crystal  space group  case  functional  remark  result
monoclinic Al7GaN8  Cm, No. 8  Ta-for-Ga substitution, ordered phase of the alloy  DD-RSH-CAM  -  distance from the Ta atom to its nearest neighbour, N (charge -1) 1.94 Å; displacement of the Ta atom from the lattice site (charge -1) 0.30 Å
amorphous InZnO_x (In/Zn = 1/3)  -  O atom (neighbours Zn at 1.93 Å (which has 3 O), Zn at 2.00 Å (4 O), In at 2.09 Å (5 O), In at 2.13 Å (6 O); 2.77 Å from the defect) at an O vacancy holding one H (charge +1; as H on metal; the missing O was bonded to 2 In and 2 Zn; nearest metals Zn at 1.8 Å, Zn at 2.3 Å, In at 2.5 Å, In at 2.6 Å and Zn at 2.8 Å)  DFT (r2SCAN)  not checked against measurements; a learned potential made the glass; without the cell's charged background, about 0.2 eV higher per unit of positive charge; with the core hole its sign may differ  initial-state O 1s binding-energy shift (relative to its element's mean in the defect-free film) -0.34 eV; initial-state O 1s binding-energy shift (relative to the same atom without the defect) 0.27 eV
chlorinated monoclinic HfO2(-111), with 9.2 Cl per nm²  -  reaction Hf(OCH3)* + Cl* + CH3OH(g) → Hf(OCH3)2* + HCl(g) at a top Hf atom (originally bonded to 4 O and 3 Cl), 1.31 nm² cell  r2SCAN+rVV10  not checked against measurements; includes the strain of a crowded layer; may include a rearrangement of the surface  reaction energy of the ligand's uptake -0.34 eV
wurtzite ZnO  P63mc  Ni on Zn's site, charge +1, 3 unpaired electrons  DFT (PBEsol)  -  on-site force constant of Ni (softest direction) 13.7 eV/Å²; on-site force constant of Ni (intermediate direction) 14.1 eV/Å²; on-site force constant of Ni (stiffest direction) 14.1 eV/Å²
monoclinic Hf0.5Zr0.5O2 (P21/c) alloyed with Ti at 12.5% of the metal sites  -  zero pressure, one Hf14Zr14Ti4O64 SQS  hybrid DFT (HSE06)  -  mean static permittivity (at fixed strain) 20.8; lowest principal static permittivity (at fixed strain) 16.4; middle principal static permittivity (at fixed strain) 21.8; highest principal static permittivity (at fixed strain) 24.1
Mg-doped polar orthorhombic ZrO2 (Pca2₁) with Mg on 9.38% of cation sites and charge-compensating vacancies on 4.69% of O sites  -  cell relaxed to zero stress, single Zr29Mg3O61 SQS, all units switched together through Pbcm, oxygen penetrating the cation planes  r2SCAN+rVV10  not checked against measurements; a more distorted form of the stress-free polar phase is lower  switching barrier 142.1 meV per formula unit; energy of the reversed state relative to the start, with the dopants left in place 32.3 meV per formula unit; spontaneous polarization (half the charge switched along c) 73.0 μC/cm²
gas-phase dissociative ionization e⁻ + RhCp(C2Me2) → Rh(C2Me2) + Cp⁺ + 2 e⁻  -  C2Me2: 2-butyne  B2GP-PLYP-D3(BJ)//ωB97X-D3(BJ)  not checked against measurements  thermochemical threshold energy at 0 K 12.29 eV
periclase (magnesium oxide)  -  Cu-for-Mg substitution, defect charge -1, concentration 1e20 cm⁻³, carrier-phonon scattering not included  HSE06 (partly with r2SCAN force constants) + T-matrix and Boltzmann transport  the same calculation in r2SCAN missed its lab check on dopants that give free carriers  lattice thermal conductivity at 300 K (with only the defect's mass change) 47.0 W/(m K)
glassy InGaZnO4  -  O atom (bonded to 2 In and 2 Ga; 3.05 Å from the defect) at interstitial H (charge -1; as H on metal; nearest metals Ga at 1.6 Å, Zn at 2.9 Å, Ga at 3.2 Å, In at 3.2 Å and Ga at 3.3 Å)  LAK on r2SCAN geometries  such values missed their lab check; a learned potential made the glass; usually not the lowest form at this charge  quadrupole coupling C_Q of ¹⁷O -1.70 MHz
cubic zirconium nitride  Fm-3m, No. 225  Ag diffusion by exchange with a vacancy, occupying the Zr lattice site, associated with a missing Zr atom  PBEsol on r2SCAN geometries  the same calculation in r2SCAN missed its lab check  activation energy of diffusion at a fixed vacancy concentration 3.38 eV
hydrolytic Si–N scission by the acid H3O⁺(aq) in a Si(OH)3-NH2 cluster representing silicon nitride  -  1 further explicit water, etchant at 1 mol/L, associative path  B3LYP-D4/C-PCM  this method missed its lab check; with so few waters the separated reactants lie too high, so the etchant seems too reactive; ωB97M-V's Si-N barriers are far below those from measured etch rates  Gibbs energy rise at 25 °C (between the two points that set ωB97M-V's barrier) 29.0 kJ/mol
Mo(110), with half a layer of O in threefold hollows (2×1)  -  C atom (bonded to O and 2 C) of intact adsorbed acetone, coverage 0.89 per nm²  r2SCAN+rVV10  -  bond length C-O 1.25 Å; bond length C-C 1.48 Å; height above the adsorbate-free surface's top heavy atom 1.9 Å
one Zn atom on free-standing graphene with a hexavacancy (one ring removed)  -  -  r2SCAN+rVV10  this method missed its lab check  binding energy (at its deepest site, against the free atom, positive if bound) 3.62 eV; energy relative to bulk Zn (at its deepest site) -1.93 eV; energy relative to an adatom on the pristine sheet (at its deepest site) -3.47 eV
TiO2/SiO2 superlattice (rutile phase, (110) stacking)  -  1 and 3 cation planes in turn, stress-free, space group Pmc21, the ideal rutile cell's axes a ≤ b, single domain at 0 K and fixed strain  DFT-LDA  the same calculation in r2SCAN+rVV10 missed its lab check; undoped rutile TiO2 comes out much too soft  mean static permittivity 18.5; static permittivity normal to the layers 16.2; static permittivity along a 17.4; static permittivity along b 17.4; static permittivity along c 20.7
ion-pair production in the gas phase (e + CH3OO → CH3⁺ + O2⁻ + e)  -  parent molecule: methylperoxyl radical  ωB97M-V//ωB97X-D3(BJ)  not checked against measurements  thermochemical threshold energy at 0 K 10.70 eV
NiO(CH2CHCH2) adsorbed on the Ni (111) facet  -  -  rev-vdW-DF2  -  net Bader charge on the adsorbate -0.89 e; work function change on adsorption (one adsorbate per 0.85 nm²) -0.84 eV; highest harmonic wavenumber of the adsorbate 3079 cm-1
gaseous Nb(NMe2)4  -  name: tetrakis(dimethylamido)niobium  r2SCAN-D4//ωB97X-D3(BJ)  not checked against measurements; a ground state's spin is unsure; the ion is at best metastable  adiabatic electron affinity -0.22 eV; anion vertical detachment energy 0.06 eV
Al  Fm-3m  cleavage through a sheet of Co on Al sites in the (111) plane, 3.63 Co per nm² or 1 per 4 primitive cells of the plane, neutral cell, cut between atomic planes 2.30 Å apart  PBEsol on rescaled r2SCAN geometries  not checked against measurements; may be of another magnetic state  relaxed work of separation (both faces together) 2.16 J/m²
aqueous cleavage of the Ge-Ge bond of GeH2(GeH3)-GeH3 (a cluster model of germanium) by water (helped by F⁻)  -  with 3 extra water molecules treated explicitly, 1 mol L⁻¹ etchant, direct pathway involving no adduct  ωB97M-V/SMD//B3LYP-D4  this method missed its lab check  Gibbs energy of the reactant complex relative to the separated reactants (25 °C) 25.5 kJ/mol; Gibbs energy of the intermediate relative to the separated reactants (with the bond broken and a new group on the center, 25 °C) 144.0 kJ/mol; Gibbs energy of the second transition state relative to the separated reactants (2 H transfers, 25 °C) 150.9 kJ/mol; Gibbs energy of the product complex relative to the separated reactants (25 °C) 47.7 kJ/mol
gas-phase reaction Mo(PhMe)2 → Mo(PhMe) + PhMe  -  -  optB88-vdW//PBE0-D3(BJ)  not checked against measurements  reaction enthalpy at 298 K 348.4 kJ/mol
triclinic HZO  P-1, No. 2  Na interstitial, ordered phase of the alloy  hybrid DFT (HSE06)  a lower state may be missing; the carriers may be the host's own; the host's gap may be too narrow; this method missed its lab check  transition level above valence band (+1/0) 5.07 eV; transition level below conduction band (+1/0) 0.37 eV
polar orthorhombic (Pca21) Hf0.5Zr0.5O2 with Gd on 3.12% of the cation sites and Ta on 3.12% of the cation sites  -  cell relaxed to zero stress, single Hf15Zr15GdTaO64 SQS, all units switched together through Pbcm, oxygen penetrating the cation planes  DFT (PBEsol)  not checked against measurements  switching barrier 148.6 meV per formula unit; energy of the reversed state relative to the start, with the dopants left in place 0.7 meV per formula unit; spontaneous polarization (half the charge switched along c) 67.0 μC/cm²
rutile TiO2 with 2 Y for Ti and 1 O vacancy in 8 formula units  -  lowest arrangement found, (001) film at 0% biaxial strain, space group Imm2, the ideal rutile cell's axes a ≤ b  DFT (PBEsol)  the same calculation in r2SCAN+rVV10 missed its lab check; r2SCAN+rVV10 missed a lab check of how strain shifts anatase's soft mode; undoped rutile TiO2 comes out much too soft  soft-mode frequency along a 244 cm-1; soft-mode frequency along b 244 cm-1; soft-mode frequency along c 120 cm-1; soft-mode share of the ionic permittivity along a 0.32; soft-mode share of the ionic permittivity along b 0.32; soft-mode share of the ionic permittivity along c 0.27
HF/a-Al2O3 with 7.2 surface OH groups per nm²  -  coverage 0.90 per nm², reacted: split into F (on Al) and H (on O), 1 F-H bond opened  ωB97M-V//r2SCAN+rVV10  not checked against measurements; one small patch, and a learned potential made the glass; the surface is metastable, as it has a lower form; other products may be lower  reactive adsorption energy from the gas (negative if exothermic) -1.04 eV
5-layer stack of WSe2 in AbA BcB AbA BcB CbC stacking  -  stacking notation starts at the bottom, capitals mark anions  DFT-LDA  not checked against measurements  spacing between the facing atomic planes of layers 1 and 2 (from the bottom) 3.080 Å; spacing between the facing atomic planes of layers 2 and 3 (from the bottom) 3.089 Å; spacing between the facing atomic planes of layers 3 and 4 (from the bottom) 3.090 Å; spacing between the facing atomic planes of layers 4 and 5 (from the bottom) 3.064 Å
Co at the (10-13)[1-210] symmetric tilt grain boundary in hcp Ru  -  one solute atom per 0.67 nm²  RPBE  only its sign in r2SCAN was checked against measurements  Rice-Wang change in the work of separation per solute atom (negative if embrittling) (solute at its most stable site on either fracture surface) -0.25 eV
AlN in the flat-layer P6_3/mmc-type hexagonal structure (planarity imposed), 8.33% of cation sites occupied by Dy  -  zero pressure, one Al44Dy4N48 SQS  r2SCAN+rVV10  not checked against measurements  energy relative to the wurtzite phase 223.3 meV per formula unit
α-cristobalite SiO2 (101) with silanol number αOH = 4.9 nm⁻² (single silanols)  -  Cl atom (bonded to Zr; accepting an H bond from O; one of 4 alike) of intact adsorbed ZrCl4, at a coverage of 0.61/nm²  HSE06 ΔSCF on r2SCAN+rVV10 geometries  its lab check passed, but had no case like this  core-level Cl 2p3/2 binding energy (from the vacuum level of the adsorbate-free surface, calibrated to one measured line) 204.06 eV
pristine p(2×2)-reconstructed Si(100) with buckled dimers  -  surface Si atom (bonded to 3 Si, and to S of the adsorbate; 0.5 Å below the adsorbate-free surface's top heavy atom; one of 2 alike) beside adsorbed atomic S, at a coverage of 0.85/nm²  PBEsol ΔSCF on r2SCAN+rVV10 geometries  its lab check passed, but had no case like this  core-level Si 2p3/2 binding energy (from the vacuum level of the adsorbate-free surface, calibrated to one measured line) 104.49 eV; core-level Si 2p3/2 binding-energy shift (relative to the substrate's own line) 0.15 eV
electron-impact fragmentation of Al(OAc)2 gas into the positive ion Al(OAc)⁺ and the negative ion OAc⁻  -  -  r2SCAN-D4//ωB97X-D3(BJ)  not checked against measurements  thermochemical threshold energy at 0 K 8.65 eV
(22-41)/(22-41) symmetric tilt interface with common [1-100] axis between two grains of hcp Os  -  -  RPBE  not checked against measurements  work of separation 5.46 J/m²
reaction 7 AlH3(N(CH3)3)(g) + TiBr4(g) → Al3Ti(s) + 4 AlH2Br(g) + 7 N(CH3)3(g) + 13/2 H2(g)  -  -  RPBE//rev-vdW-DF2  this method missed its lab check, putting depositions too far uphill  electronic reaction energy 0.91 eV; reaction free energy with each gas at 1 bar (200 °C) -5.62 eV; reaction free energy with each gas at 1 bar (300 °C) -6.86 eV; reaction free energy with each gas at 1 bar (400 °C) -8.09 eV